Simulation summary

With r²SCAN, we obtain for delta-Pd2Al3 (P-3m1) a calculated electronic band gap of 0.0 eV.